{"compound": "tetragonal Pd5GaBi", "space_group": "P4/mmm", "method": "r2SCAN", "g(E_F) [per eV per atom]": 0.19}
{"compound": "Hf2Pd3Cu", "space_group": "P4mm", "method": "r2SCAN", "g(E_F) [per eV per atom]": 0.30}
{"compound": "monoclinic Nb2Cr3B4", "space_group": "P21/c", "method": "r2SCAN", "g(E_F) [per eV per atom]": 0.49}
{"compound": "orthorhombic La2Mg4IrAu", "space_group": "Amm2", "method": "r2SCAN", "g(E_F) [per eV per atom]": 0.52}
{"compound": "orthorhombic La3Pd2Si3", "space_group": "Cmcm", "method": "r2SCAN", "g(E_F) [per eV per atom]": 0.49}
{"compound": "tetragonal Hf2Cu3", "space_group": "I4/mmm", "method": "r2SCAN", "g(E_F) [per eV per atom]": 0.49}
{"compound": "orthorhombic RhPtGa3", "space_group": "Immm", "method": "r2SCAN", "g(E_F) [per eV per atom]": 0.30}
{"compound": "orthorhombic La2AgSn3", "space_group": "Fmmm", "method": "r2SCAN", "g(E_F) [per eV per atom]": 0.35}
{"compound": "monoclinic TlCu3Br8", "space_group": "Pm", "method": "r2SCAN+U+rVV10", "g(E_F) [per eV per atom]": 0.35}
{"compound": "monoclinic Sr3Pd4Sn7", "space_group": "C2/m", "method": "r2SCAN", "g(E_F) [per eV per atom]": 0.42}
{"compound": "hexagonal NbRhIn", "space_group": "P63/mmc", "method": "r2SCAN", "g(E_F) [per eV per atom]": 0.41}
{"compound": "monoclinic Ca3Zn3In", "space_group": "C2/m", "method": "r2SCAN", "g(E_F) [per eV per atom]": 0.64}
{"compound": "SmCuSb2", "space_group": "P4/nmm", "method": "r2SCAN", "g(E_F) [per eV per atom]": 0.29}
{"compound": "Ga3Sn2", "space_group": "R-3m", "method": "r2SCAN", "g(E_F) [per eV per atom]": 0.45}
{"compound": "CoTi6N4", "space_group": "Cmcm", "method": "r2SCAN", "g(E_F) [per eV per atom]": 0.48}
{"compound": "orthorhombic Ir2B", "space_group": "Fdd2", "method": "r2SCAN", "g(E_F) [per eV per atom]": 0.84}